## electron-impact fragmentation of BH2(NCO) gas into the cation BH(NCO)⁺ and the atomic anion H⁻
PBE0-D3(BJ)//ωB97X-D3(BJ) results
remark: not checked against measurements
thermochemical reaction threshold ΔE(0 K): 10.70 eV

## initially clean Ag(111) after adsorption of 10.4 I atoms per nm², 0.86 nm^2 surface supercell
rev-vdW-DF2//r2SCAN+rVV10 results
remark: a rebuilt layer, which a real surface needn't reach; r2SCAN+rVV10 missed its lab check on level shifts
work function: 5.49 eV
work-function difference, modified minus unmodified surface: 0.75 eV

## p(2×2) asymmetric-dimer reconstruction of clean Si(100), C atom (bonded to 2 O, and to Si of the surface) of intact adsorbed CO2, surface coverage 0.85 nm⁻²
HSE06 ΔSCF on r2SCAN+rVV10 geometries results
remark: not checked against measurements; less sure, as electrons probably drifted into a level that the hole pulls down
C 1s binding energy shift relative to C bonded to 2 O in gas-phase CO2: -5.59 eV

## the reaction COOH* → CO* + OH* on Rh(211)
rev-vdW-DF2 results
remark: this method missed its lab check
reaction barrier measured from the adsorbed reactant: 0.51 eV